With TASK, we obtain for a Ga vacancy near the interface of amorphous SiO2 on amorphous InGaZnO4 (model 2) (d_int = 2.4 Å (in a-InGaZnO4, from interface #1)) (remark: one site in one model; a metastable level in HSE06; the glass itself may hold the carrier; the defect moves or rebonds away from this site; includes a wider rearrangement of the stack; the same calculation in HSE06 missed its lab check) a (+1/0) charge transition level above the VBM of amorphous InGaZnO4 of 1.57 eV, a (0/-1) charge transition level above the VBM of amorphous InGaZnO4 of 0.87 eV and a (-2/-3) charge transition level above the VBM of amorphous InGaZnO4 of 0.92 eV. Calculations on an O vacancy with added N near the interface of amorphous Al2O3 on amorphous InGaZnO4 (0.6 Å into the amorphous Al2O3 from interface 1) with HISS (remark: one site in one model; includes a wider rearrangement of the stack; the same calculation in HSE06 missed its lab check) yield a (+3/+2) charge transition level above the VBM of amorphous InGaZnO4 of 1.83 eV, a (+2/0) charge transition level above the VBM of amorphous InGaZnO4 of 2.42 eV and a (+2/-1) charge transition level above the VBM of amorphous InGaZnO4 of 2.34 eV.